{"formula": "Sb16Te5Se", "sg": "P2/m", "xc": "PET-OMAD-S (machine-learned potential)", "remark": "doubtful: it includes the strain energy of another functional's geometry", "mixing energy relative to Sb8Te3 and Sb8Se3 in the R-3m structure [meV/atom]": 0.355}